Formula	Symmetry	Method	Position of the strongest Raman peak between 1500 and 3000 cm⁻¹ [cm^-1]	dS/dΩ of the strongest Raman line within 1500–3000 cm⁻¹ [10⁻⁹ per cm and steradian]	Combined scattering efficiency of all Raman peaks from 1500 to 3000 cm⁻¹ (longitudinal optical phonons omitted) [10⁻⁹ per cm and steradian]	Fraction of the full spectrum's integrated Raman intensity due to the strongest line from 1500 to 3000 cm⁻¹ [%]
Au₂RbCsH₄	R3̄m, rhombohedral	DFT (r2SCAN)	2091	199.8	201.2	53